Calculated properties

* rock-salt titanium nitride, neutral Ti-site vacancy, 32-atom simulation cell: LDA (remark: doubtful: the k-mesh, or the interpolation on it, may be too coarse) electronic DOS in a window of about ±0.4 eV centered on the Fermi energy 0.407 states/eV per atom
* monoclinic PdCoTe$_4$ [P2/m]: RPBE electronic DOS in a window of about ±0.4 eV centered on the Fermi energy 0.431 states/eV per atom
* trigonal Zr$_2$TiY [P3m1], substitutional Lu impurity at the Zr site (site 2 of 6), 16.7% Lu doping: PBE electronic DOS in a window of about ±0.4 eV centered on the Fermi energy 1.339 states/eV per atom
* Ga2AlPSb2 [P3m1], Se substituting for Sb (next to 1 Al and 3 Ga), 1 in 8: LDA electronic DOS in a window of about ±0.4 eV centered on the Fermi energy 0.173 states/eV per atom
* monoclinic Sn$_2$Si$_3$C$_4$Ge [Cm], substitutional N impurity at the C site (site 3 of 4), site fraction 1/12: rev-vdW-DF2 electronic DOS in a window of about ±0.4 eV centered on the Fermi energy 0.140 states/eV per atom
* C14 Laves phase Fe$_2$Ta, substitutional Sn impurity at the Ta site, site fraction 1/12: r2SCAN electronic DOS in a window of about ±0.4 eV centered on the Fermi energy 0.835 states/eV per atom, spin polarisation near the Fermi level 18.07 %, maximum local spin moment 2.456 Bohr magnetons
* cubic Cu$_4$PtY [F-43m]: r2SCAN electronic DOS in a window of about ±0.4 eV centered on the Fermi energy 0.467 states/eV per atom
* Li2RhPtGa4 [R-3m], under +2% of biaxial strain in the (0001) plane ({111} on the underlying cubic axes): PBEsol electronic DOS in a window of about ±0.4 eV centered on the Fermi energy 0.333 states/eV per atom
* cubic Ru$_2$TaTi [Fm-3m], neutral Ta-site vacancy, 32-atom simulation cell: PBE (remark: doubtful) electronic DOS in a window of about ±0.4 eV centered on the Fermi energy 0.496 states/eV per atom
* hexagonal PbZr$_3$Hf$_2$ [P-6m2], substitutional Ti impurity at the Zr site (next to 6 Hf and 6 Zr), 16.7% Ti doping: PBEsol electronic DOS in a window of about ±0.4 eV centered on the Fermi energy 0.944 states/eV per atom
* KCoMnAs2 [I-4m2], neutral Co vacancy, 25-atom cell: PBEsol (remark: doubtful) electronic DOS in a window of about ±0.4 eV centered on the Fermi energy 0.540 states/eV per atom, spin polarisation near the Fermi level -20.73 %, net spin magnetic moment per cell 7.087 Bohr magnetons, maximum local spin moment 2.074 Bohr magnetons
* trigonal Cu$_2$CaSrSb$_2$ [P-3m1]: PBE (remark: doubtful) electronic DOS in a window of about ±0.4 eV centered on the Fermi energy 0.111 states/eV per atom
* tetragonal Rh$_2$CuSe$_4$ [I4$_1$/amd], substitutional As impurity at the Se site, site fraction 1/16: r2SCAN electronic DOS in a window of about ±0.4 eV centered on the Fermi energy 0.389 states/eV per atom
* Si2CGe [P3m1], N substituting for C (site 1 of 2), 1 in 8: LAK (remark: doubtful) electronic DOS in a window of about ±0.4 eV centered on the Fermi energy 0.142 states/eV per atom
* rhombohedral NiPdSi$_4$ [R-3m], neutral C interstitial, 24-atom simulation cell: optB88-vdW electronic DOS in a window of about ±0.4 eV centered on the Fermi energy 0.297 states/eV per atom
* A15 triniobium aluminide [Pm-3n], substitutional Sn impurity at the Al site, site fraction 1/8: r2SCAN electronic DOS in a window of about ±0.4 eV centered on the Fermi energy 1.177 states/eV per atom